Computed values

At the r²SCAN level, BaMg2AuGa in I4mm shows an unscreened Drude plasma energy of 4.04 eV, a smallest principal Drude plasma energy ħω_p of 3.57 eV, a lowest-energy plasmon of 8.65 eV, a plasmonic quality factor −ε_1/ε_2 at 633 nm of 0.55, a solar absorptance of an opaque sample of 37 % and a visible transmittance T_vis at a film thickness of 10 nm of 27 %.

At the r²SCAN level, ZrCo₆Ge₆ in Immm shows a formation energy of -0.2 eV/atom.

According to r2SCAN+rVV10, CsNb₄Br₁₁ in Pmma has an E_hull of 0.0 meV/atom, a cohesive energy of the solid of 3.99 eV/atom and a mass density of 5.30 g/cm³.

At the HSE06 level, Li2CaSnS4 in I-42m shows a calculated direct band gap of 3.68 eV, a calculated electronic band gap E_g with SOC included of 3.51 eV and a calculated SOC-corrected minimum direct gap of 3.68 eV.